First-principles data

CoCN2 (space group P63/mmc), neutral H interstitial, 32-atom cell by r2SCAN => maximum change in position of a host atom 0.861 angstrom
Pd₇Ag₆ (space group R3̄m, rhombohedral), neutral V(Ag) center (16-fold site), 52-site supercell, μ_Pd at the Pd-rich limit by PBEsol => energy of formation 1.77 eV